{"formula": "Cu2ZnPbS4", "sg": "Pmn21", "xc": "r²SCAN", "electronic DOS in a window of about ±0.4 eV centered on the Fermi energy [states/eV per atom]": 0.380}